DFT results

Calculations on a hexagonal Hf(0001)/hexagonal GaN(11-20) junction, fit 4 with r2SCAN+rVV10 yield a minimum interfacial distance of 2.21 angstrom and a potential step due to the interface dipole of 0.688 eV.
With r2SCAN+rVV10, we obtain for a face-centered cubic Ag(110)/trigonal BaMg2P2(10-11) junction, fit 3 a minimum interfacial distance of 2.51 angstrom and a potential step due to the interface dipole of 1.52 eV.
Calculations on a cubic CoSi2(111)/tetragonal Ga2Te5(101) junction with r2SCAN+rVV10 yield a minimum interfacial distance of 2.37 angstrom and a potential step due to the interface dipole of 0.746 eV.
Calculations on a cubic MgPd(100)/tetragonal Sr3Ti2O7(001) junction with r2SCAN+rVV10 yield a minimum interfacial distance of 2.27 angstrom and a potential step due to the interface dipole of 2.35 eV.